DFT results

TaAl in Cmmm by DFT-LDA => density of states within about 0.2 eV of the Fermi level 0.351 states/eV per atom, mean Fermi velocity 5.916 10⁵ m/s
Hf2ZrN in Cmmm by r²SCAN => density of states within about 0.2 eV of the Fermi level 0.417 states/eV per atom, mean Fermi velocity 4.272 10⁵ m/s
NbRuNiAl in I-4m2 by MVS => density of states within about 0.2 eV of the Fermi level 0.674 states/eV per atom, mean Fermi velocity 2.385 10⁵ m/s
MoIr2 in Cmcm by WC => density of states within about 0.2 eV of the Fermi level 0.637 states/eV per atom
PdF3 in R-3c, +3.6% shear strain between [1-100] and [11-20] by HSE => density of states within about 0.2 eV of the Fermi level 0.343 states/eV per atom
Rb2RuClBr5 in I4mm, lattice parameters set to Cs2RuClBr5 values by vdW-DF2 => density of states within about 0.2 eV of the Fermi level 0.719 states/eV per atom, spin polarisation near the Fermi level -99.94 %, largest spin moment on one atom 1.420 μB
MoSi2C3 in P3m1 by optB88-vdW => density of states within about 0.2 eV of the Fermi level 0.253 states/eV per atom
infinite-layer SrCuO2 in P4/mmm, (001)-plane biaxial strain: -0.8% by DFT-LDA => density of states within about 0.2 eV of the Fermi level 0.166 states/eV per atom, mean Fermi velocity 7.074 10⁵ m/s, energy relative to the unstrained cell 2.086 meV/atom, mean in-plane stress, positive in tension -3.396 GPa
Sr3ZnMg3Si2 in P-62m, lattice parameters set to Sr3ZnAl3Si2 values by revTPSS => density of states within about 0.2 eV of the Fermi level 0.709 states/eV per atom
B2 VRu in Pm-3m by r²SCAN => density of states within about 0.2 eV of the Fermi level 1.561 states/eV per atom, mean Fermi velocity 3.142 10⁵ m/s
CrB-type MoB, (100)-plane biaxial strain: +2.4% by HSEsol => density of states within about 0.2 eV of the Fermi level 0.351 states/eV per atom, mean Fermi velocity 7.290 10⁵ m/s, energy relative to the unstrained cell 24.26 meV/atom, mean in-plane stress, positive in tension 15.61 GPa
LaTiPt2Zn in I-4m2, (100)-plane biaxial strain: +0.75% by OFR2 => density of states within about 0.2 eV of the Fermi level 1.057 states/eV per atom
LaCuGa2 in R-3m by HSE => density of states within about 0.2 eV of the Fermi level 0.377 states/eV per atom, mean Fermi velocity 6.738 10⁵ m/s
Pt4Pd3Si in I4/mmm by r2SCAN+SOC => density of states within about 0.2 eV of the Fermi level 0.904 states/eV per atom
LaCuBi2 in P4/nmm by WC (remark: doubtful) => density of states within about 0.2 eV of the Fermi level 0.371 states/eV per atom
D022-Mn3Ga in I4/mmm, -2% uniaxial strain along [001] by DFT-LDA => density of states within about 0.2 eV of the Fermi level 0.753 states/eV per atom, mean Fermi velocity 2.846 10⁵ m/s, spin polarisation near the Fermi level -59.50 %, largest spin moment on one atom 3.427 μB [experiment: unstrained Mn3Ga (D0_22, I4/mmm): ordered moment = 3.29 μB (for Mn, 2b site, total magnitude, tilted 21 deg from c-axis, neutron diffraction)]
AgIn2 in P4/mmm by optB88-vdW => density of states within about 0.2 eV of the Fermi level 0.358 states/eV per atom
Rh6Al2B in Fm-3m by r²SCAN => density of states within about 0.2 eV of the Fermi level 0.679 states/eV per atom
MgZrCo in Cmcm by r2SCAN+rVV10 => density of states within about 0.2 eV of the Fermi level 0.619 states/eV per atom
ordered Pt3Si0.5Ge1.5 in C2/m by HSE => density of states within about 0.2 eV of the Fermi level 0.297 states/eV per atom
MoRu5 in P-62m by MS0 => density of states within about 0.2 eV of the Fermi level 0.753 states/eV per atom
CGe2Si2 in Imm2 by HSE => density of states within about 0.2 eV of the Fermi level 0.017 states/eV per atom
ordered CuS0.25Se0.25Te0.5 in P3m1, (10-10)-plane biaxial strain: +2% by GGA-PBEsol => density of states within about 0.2 eV of the Fermi level 0.698 states/eV per atom, energy relative to the unstrained cell 3.124 meV/atom, mean in-plane stress, positive in tension 1.123 GPa
TaRuPt4 in F-43m by r²SCAN => density of states within about 0.2 eV of the Fermi level 0.592 states/eV per atom, spin polarisation near the Fermi level -26.42 %, shear modulus (Hill average) 115.6 GPa, Young's modulus (Hill average) 301.4 GPa, elastic constant C11 380.6 GPa, elastic constant C12 192.7 GPa
NiAu2Sn2 in P-6m2 by r2SCAN-L => density of states within about 0.2 eV of the Fermi level 0.390 states/eV per atom
β1-V2H by N12 => density of states within about 0.2 eV of the Fermi level 0.746 states/eV per atom, mean Fermi velocity 3.312 10⁵ m/s
Ta5W in Cmmm by rev-vdW-DF2 => density of states within about 0.2 eV of the Fermi level 1.137 states/eV per atom
HfAgNiAl in P63mc, lattice parameters set to HfPdNiAl values by HSE12s => density of states within about 0.2 eV of the Fermi level 0.473 states/eV per atom
AgTi4 in I4/mmm, lattice parameters set to AgAl4 values by r²SCAN => density of states within about 0.2 eV of the Fermi level 1.158 states/eV per atom
BaIn2H2 in P-3m1 by r²SCAN => density of states within about 0.2 eV of the Fermi level 0.043 states/eV per atom
ordered Fe3Sn0.5Ge0.5 in P4/mmm by vdW-DF-cx+SOC => density of states within about 0.2 eV of the Fermi level 0.964 states/eV per atom, largest spin moment on one atom 2.298 μB, largest orbital moment on one atom, in size 0.081 μB
W2Ru in P4/mmm, lattice parameters set to Ta2Ru values by HSE => density of states within about 0.2 eV of the Fermi level 0.980 states/eV per atom